HSE06 on r²SCAN geometries run on a-GaZnO (Ga:Zn = 5:1), Ga atom (bonded to 5 O; 2.05 Å from the defect) at an O vacancy (charge 0; the missing O was bonded to 3 Ga and 1 Zn; nearest metals Ga at 1.6 Å, Ga at 1.8 Å, Ga at 2.1 Å, Zn at 2.7 Å and Ga at 3.5 Å) (remark: such values missed their lab check; a learned potential made the glass) finished: C_Q(⁷¹Ga) = -14.0 MHz
r2SCAN meta-GGA run on a-In–Ga–Zn–O with cation ratio In:Ga:Zn = 1:4:1, Ga atom (bonded to 6 O; 3.74 Å from the defect) at an O vacancy (charge +2; the missing O was bonded to 1 In, 2 Ga and 1 Zn; nearest metals In at 2.4 Å, Ga at 2.5 Å, Zn at 2.7 Å, Ga at 2.8 Å and Zn at 3.2 Å) (remark: such values missed their lab check; a learned potential made the glass; includes a lasting rearrangement of the glass) finished: C_Q(⁷¹Ga) = -16.7 MHz, quadrupolar asymmetry parameter ηQ = 0.56
LAK on r²SCAN geometries run on a-InGaO (In:Ga = 1:5), Ga atom (bonded to 4 O at 1.84 to 1.87 Å), defect-free quenched configuration #6 (remark: such values missed their lab check; a learned potential made the glass) finished: C_Q(⁷¹Ga) = -17.1 MHz
HSE06 on r²SCAN geometries run on glassy Ga2O3, Ga atom (bonded to 4 O; 2.96 Å from the defect) at an O vacancy (charge 0; the missing O was bonded to 3 Ga; nearest metals Ga at 1.4 Å, Ga at 1.7 Å, Ga at 2.3 Å, Ga at 3.0 Å and Ga at 3.6 Å) (remark: such values missed their lab check; a learned potential made the glass; the sign means little, as η is near 1) finished: C_Q(⁷¹Ga) = 15.9 MHz